Simulation summary

HSE06 hybrid DFT run on A-type lanthanum sesquioxide, Ni-for-La substitution, charge -1, spin 1, about C3v symmetry, nucleus: La with 7 O at 2.35 to 2.82 Å, 5.38 Å from the atom with the most spin (remark: hardly checked against measurements for such a metal; the isotropic part lacks core polarization) finished: principal ¹³⁹La hyperfine value (smallest in size) = 0.32 MHz, principal ¹³⁹La hyperfine value (middle in size) = 0.32 MHz, principal ¹³⁹La hyperfine value (largest in size) = 1.44 MHz